| crystal | system | functional | remark | result |
|---|---|---|---|---|
| clean (0001) surface of cobalt | Cl atom (bonded to 3 Co of the surface; one of 4 alike) of reacted SnCl4 (split into Sn (on Co) and 4 × Cl (on Co)), adsorbate coverage of 1.19 per nm² | r²SCAN ΔSCF on r²SCAN+rVV10 geometries | its lab check passed, but had no case like this; other products may be lower | BE(Cl 2p3/2) relative to the Fermi edge with single-line experimental calibration 198.66 eV |
| AlN(10-10), with one NH2 on each top Al and one H on each top N | Cl atom (bonded to Mo; Cl-Mo 2.31 Å) of intact adsorbed MoO2Cl2, coverage 1.08 per nm² | HSE06 ΔSCF on r²SCAN+rVV10 geometries | its lab check passed, but had no case like this | BE(Cl 2p3/2) relative to E_vac of the surface prior to adsorption (single-line experimental calibration) 202.68 eV |
| OH-terminated amorphous Al2O3 (7.2 OH nm⁻²) | Cl atom (in Cl5Si2; bonded to Si; one of 5 alike) of the adsorbed product of the step O-H* + Si2Cl6 → O-Si(SiCl3)Cl2* + HCl (SiCl3 = trichlorosilyl), adsorbate coverage of 0.90 per nm² | HSE06 ΔSCF on r²SCAN+rVV10 geometries | its lab check passed, but had no case like this; one small patch, and a learned potential made the glass; the surface is metastable, as it has a lower form; the product may have lower forms | BE(Cl 2p3/2) relative to E_vac of the surface prior to adsorption (single-line experimental calibration) 205.29 eV |
| bare Si0.5Ge0.5(100), with buckled dimers (p(2×2)) | Cl atom (in Cl3Ti; bonded to Ti) of reacted TiCl4 (split into Cl3Ti (on Ge and Si) and Cl (on Si)), coverage 0.82 per nm² | PBEsol ΔSCF on r²SCAN+rVV10 geometries | its lab check passed, but had no case like this; one random arrangement of the alloy; other products may be lower; less sure, as electrons probably drifted into a level that the hole pulls down | BE(Cl 2p3/2) relative to E_vac of the surface prior to adsorption (single-line experimental calibration) 203.45 eV |
| SiO2 on 4H-SiC(0001) and (000-1) | added Cl atom (bonded to 1 C at 1.77 Å; 0.8 Å into the amorphous SiO2 from the interface at the C face (000-1) of 4H-SiC) at a C dangling bond (backed by three Si) with added Cl (charge 0; 0.1 Å into the 4H-SiC from the interface at the C face (000-1) of 4H-SiC) in a stack | HSE06 ΔSCF | atoms' shifts narrowly missed their lab check; one small model of the interface | Cl 2p3/2 XPS peak position in binding energy (4H-SiC VBM at zero, calibrated to one measured peak) 198.02 eV |
| HfO2(001) (monoclinic, aminated, 3.8 bridging NH2 + 3.8 bridging OH per nm²) | Cl atom (bonded to Mo) of intact adsorbed MoO2Cl2, adsorbate coverage of 0.95 per nm² | HSE06 ΔSCF on r²SCAN+rVV10 geometries | its lab check passed, but had no case like this; the surface is metastable, as it has a lower form | BE(Cl 2p3/2) relative to E_vac of the surface prior to adsorption (single-line experimental calibration) 203.46 eV |
| wurtzite (B4) ZnO with a bare (10-10) surface | Cl atom (in Cl3Si; bonded to Si; Cl-Si 2.07 Å; one of 2 alike) of the adsorbed product of the step Si2Cl6 → SiCl3* + SiCl3* (SiCl3 = trichlorosilyl), adsorbate coverage of 0.75 per nm² | PBEsol ΔSCF on r²SCAN+rVV10 geometries | its lab check passed, but had no case like this; the product may have lower forms | BE(Cl 2p3/2) relative to E_vac of the surface prior to adsorption (single-line experimental calibration) 204.51 eV |
| orthorhombic Hf0.5Zr0.5O2(100) on amorphous SiO2 | added Cl atom (bonded to 1 Zr at 2.45 Å and 2 Hf at 2.52 to 2.84 Å; 0.6 Å into the orthorhombic Hf0.5Zr0.5O2 from the interface) at an O vacancy with added Cl (charge -1; 0.6 Å into the orthorhombic Hf0.5Zr0.5O2 from the interface) in a stack | PBEsol ΔSCF on HSE06 geometries | atoms' shifts narrowly missed their lab check; one small model of the interface; the alloy is an ordered stand-in | core-level Cl 2p3/2 binding energy (from the valence band maximum of orthorhombic Hf0.5Zr0.5O2, calibrated to one measured line) 196.98 eV |
| clean (100) surface of copper | Cl atom (bonded to 4 Cu of the surface; one of 2 alike) of reacted Cl2 (split into 2 × Cl (on Cu)), adsorbate coverage of 0.99 per nm² | PBEsol ΔSCF on r²SCAN+rVV10 geometries | other products may be lower | BE(Cl 2p3/2) relative to the Fermi edge with single-line experimental calibration 198.75 eV |
| Si(100)-(2×1), with one Cl on each dimer atom | surface Cl atom (bonded to Si, and to Al of the adsorbate; 0.2 Å below the adsorbate-free surface's top heavy atom) beside reacted AlHMe2 (split into CH4AlCl (with Cl from the slab, on Cl) and CH3 (on Si)), coverage 0.85 per nm² | r²SCAN ΔSCF on r²SCAN+rVV10 geometries | its lab check passed, but had no case like this; other products may be lower | BE(Cl 2p3/2) relative to E_vac of the surface prior to adsorption (single-line experimental calibration) 205.16 eV |
| bare β-Si3N4(0001) | Cl atom (bonded to Si of the surface) of the adsorbed product of the step SiCl3* → SiCl2* + Cl* (earlier: Si2Cl6 dissociates at its bond to SiCl3; SiCl3 = trichlorosilyl), coverage 0.67 per nm² | HSE06 ΔSCF on r²SCAN+rVV10 geometries | its lab check passed, but had no case like this; the surface is metastable, as it has a lower form; the product may have lower forms | BE(Cl 2p3/2) relative to E_vac of the surface prior to adsorption (single-line experimental calibration) 204.32 eV |
| Ru(0001) with one hcp-bound O atom per four top-layer Ru atoms (2×2 periodicity) | Cl atom (bonded to Ge, and to Ru of the surface) of intact adsorbed GeCl4, adsorbate coverage of 0.99 per nm² | r²SCAN ΔSCF on r²SCAN+rVV10 geometries | its lab check passed, but had no case like this; at best metastable, as a reacted form is lower | BE(Cl 2p3/2) relative to the Fermi edge with single-line experimental calibration 199.58 eV |
| InP(110) (clean surface) | Cl atom (in Cl5Si2; bonded to Si; one of 5 alike) of reacted Si2Cl6 (split into Cl5Si2 (on P) and Cl (on In)), adsorbate coverage of 0.68 per nm² | HSE06 ΔSCF on r²SCAN+rVV10 geometries | its lab check passed, but had no case like this; other products may be lower | BE(Cl 2p3/2) relative to E_vac of the surface prior to adsorption (single-line experimental calibration) 204.87 eV |
| clean (111) surface of silver | Cl atom (bonded to 3 Ag of the surface) of the adsorbed product of the step MoCl5 → MoCl4* + Cl*, adsorbate coverage of 0.87 per nm² | PBEsol ΔSCF on r²SCAN+rVV10 geometries | its lab check passed, but had no case like this; may be in another magnetic state; the product may have lower forms | BE(Cl 2p3/2) relative to the Fermi edge with single-line experimental calibration 196.93 eV |
| clean (111) surface of iridium | Cl atom (bonded to Nb, and to Ir of the surface; one of 4 alike) of intact adsorbed NbCl5, adsorbate coverage of 0.98 per nm² | PBEsol ΔSCF on r²SCAN+rVV10 geometries | its lab check passed, but had no case like this | BE(Cl 2p3/2) relative to the Fermi edge with single-line experimental calibration 198.24 eV |
| TiN(100) (clean surface) | Cl atom (in ClGa; bonded to Ga, and to Ti of the surface) of reacted GaCl3 (split into ClGa (on Ti) and 2 × Cl (on Ti)), adsorbate coverage of 0.86 per nm² | PBEsol ΔSCF on r²SCAN+rVV10 geometries | its lab check passed, but had no case like this; other products may be lower | BE(Cl 2p3/2) relative to the Fermi edge with single-line experimental calibration 198.57 eV |
| clean (111) surface of gold | Cl atom (in Cl4Mo; bonded to Mo, and to Au of the surface; one of 2 alike) of the adsorbed product of the step MoCl5 → MoCl4* + Cl*, adsorbate coverage of 0.86 per nm² | RPBE ΔSCF on r²SCAN+rVV10 geometries | its lab check passed, but had no case like this; the real surface's full reconstruction is left out; the product may have lower forms | BE(Cl 2p3/2) relative to the Fermi edge with single-line experimental calibration 197.67 eV |